crystal; space group; case; theory; result
Ni2Ga2Al; P-3m1; (10-10) surface, no spin; r²SCAN; surface energy 1.73 J/m2
cubic Rh4Cd3Pb; No. 229; -; PBEsol; calculated band gap 0.00 eV
O3-nickel dioxide; -; gap: G0W0, wavelength: 365, period: 100, width: 30, height: 150; Meep, on r2SCAN+U with the gap of G0W0 from r2SCAN; "wire-grid extinction ratio at 365 nm 51.8 dB; wire-grid transmittance at 365 nm 59 %"
tetragonal Hf2Al5Si; No. 115; spin-orbit: if heavy; the bands' velocities (r2SCAN, with PBEsol's spin-orbit correction); plasma energy in r2SCAN 3.60 eV
rhombohedral Na9CoGe6O18; No. 161; -; r2SCAN+rVV10; "shear modulus 51 GPa; Young's modulus 128 GPa"
tetragonal Ge3SiO8; No. 113; (201)-oriented surface; r²SCAN; surface energy 1.31 J/m2
calcite-type gallium borate; -; temperature: 300; r²SCAN; "lattice thermal conductivity in its best direction at 300 K by the Boltzmann equation in r2SCAN 17.53 W/(m K); mean lattice thermal conductivity with one isotope of each element at 300 K by the Boltzmann equation in r2SCAN 17.48 W/(m K); share of the heat-carrying phonons' scattering that is by four-phonon collisions at 300 K by the Boltzmann equation in r2SCAN 2.8 %; free path beyond which half of the heat is carried at 300 K by the Boltzmann equation in r2SCAN 39.0 nm; lattice thermal conductivity along a at 300 K by the Boltzmann equation in r2SCAN 16.95 W/(m K); lattice thermal conductivity along b at 300 K by the Boltzmann equation in r2SCAN 16.95 W/(m K)"
tetragonal Pd3PtZn4; No. 139; (116)-oriented surface; r²SCAN; surface energy 1.48 J/m2